Computed values

With PBEsol, we obtain for CaCu2Sn [P4/mmm, no. 123] a lowest optical phonon at the zone centre (negative if imaginary) of 15.25 cm⁻¹. Calculations on Co2PdPt5 [I4/mmm] with HSE06 yield a lowest optical phonon at the zone centre (negative if imaginary) of 68.00 cm⁻¹. With PBEsol, we obtain for GaAl2N3 [P-3m1, no. 164] (sheared by +2.4% between the [0001] and [1-100] axes) a lowest optical phonon at the zone centre (negative if imaginary) of 158.1 cm⁻¹, a mean lattice thermal conductivity at 300 K of 19.24 W/(m K), a lattice thermal conductivity across the c axis at 300 K of 20.87 W/(m K), a lattice thermal conductivity along the c axis at 300 K of 15.98 W/(m K) and a mean lattice thermal conductivity at 300 K with a single isotope of each element of 19.36 W/(m K). Calculations on anti-CdI2-type Ti2O [P-3m1, no. 164] (uniaxially strained by +1% along [1-100]) with HSE06 yield a theoretical band gap of 0.00 eV. Calculations on InGa2AlSb4 [I-4, no. 82] (uniaxially strained by +3% along [110], zero transverse strain) with PBEsol+D3(BJ) yield a theoretical band gap of 0.00 eV. Calculations on Nb2MoRu4Ir [P4/mmm, no. 123] with r2SCAN yield a density of states within about 0.2 eV of the Fermi level of 1.019 states/eV per atom. With r2SCAN-L, we obtain for BaTiN2 [I-42d, no. 122] a theoretical band gap of 1.98 eV. Calculations on Ag2ZnHfTe4 [I-42m, no. 121] with PET-MAD-S 1.6 (machine-learned potential) yield a shear modulus (Hill average) of 7.54 GPa, a Young's modulus (Hill average) of 21.46 GPa, an elastic constant C11 of 52.96 GPa, an elastic constant C12 of 45.41 GPa, an elastic constant C13 of 42.29 GPa and an elastic constant C33 of 52.38 GPa. With HSE06, we obtain for VMoP2 [P-3m1, no. 164] a formation energy of -0.85 eV per atom. With HSE06, we obtain for Ca2ZnAl [Cmcm, no. 63] (remark: without LO-TO splitting) a highest zone-center phonon of 296 cm⁻¹. With vdW-DF3-opt2, we obtain for MgGaAlSeS2Te [P1, no. 1] a volume of 25.2 Å³ per atom. Calculations on TiPd [P4/mmm, no. 123] with r2SCAN yield a formation energy of -0.49 eV per atom. Calculations on Hg2Zn4SeTe5 [P3m1, no. 156] with B3PW91 yield a theoretical smallest direct gap of 0.986 eV. With PET-OMat-S (machine-learned potential), we obtain for Ag2InSnSb2 [R3m, no. 160] (uniaxially strained by -2.25% along [0001], zero transverse strain) (remark: without LO-TO splitting) a highest zone-center phonon of 130 cm⁻¹. With PBEsol, we obtain for Ta2IrCo3 [R-3m, no. 166] a bulk modulus of 278 GPa. With SevenNet-l3i5 (machine-learned potential), we obtain for Ir2CoAl3 [P-3m1, no. 164] a bulk modulus of 231 GPa. Calculations on Sn2GeSi [P3m1, no. 156] with HSE06 yield a volume of 27.9 Å³ per atom. With SevenNet-l3i5 (machine-learned potential), we obtain for Mg2Hg4Se5S [Cm, no. 8] ((100) plane strained biaxially by +1.5%, remaining dimensions unchanged) (remark: without LO-TO splitting) a highest zone-center phonon of 294 cm⁻¹. With r2SCAN, we obtain for rutile WO2 [P42/mnm, no. 136] a lattice constant a of 4.967 Å, a lattice constant c of 2.672 Å, a density of 10.87 g/cm³, a mean distance to the nearest neighbour of 1.965 Å and a mean distance from W to its 6 nearest neighbours of 2.018 Å. As measured, WO2 (monoclinic, P21/c) has a density of 10.8 g/cm³ (298 K). Calculations on ScGa4AlP6 [P3m1, no. 156] with r2SCAN+rVV10+SOC yield a formation energy of -0.63 eV per atom. With HSE06, we obtain for Ta6WPt [I4/mmm, no. 139] a density of states within about 0.2 eV of the Fermi level of 0.493 states/eV per atom, a shear modulus (Hill average) of 95.23 GPa, a Young's modulus (Hill average) of 251.7 GPa, an elastic constant C11 of 383.4 GPa, an elastic constant C12 of 164.7 GPa and an elastic constant C13 of 184.6 GPa. Calculations on V4ZnAlC2 [P-6m2, no. 187] with r2SCAN yield a density of states within about 0.2 eV of the Fermi level of 0.596 states/eV per atom. With HSE12s, we obtain for Ca2Ag3In [Cm] a density of states within about 0.4 eV of the Fermi level of 0.445 states/eV per atom. With PBEsol, we obtain for Rb2ZnGeSe4 [I-42m, no. 121] (-2% biaxial strain parallel to (100)) a static dielectric constant of 8.9.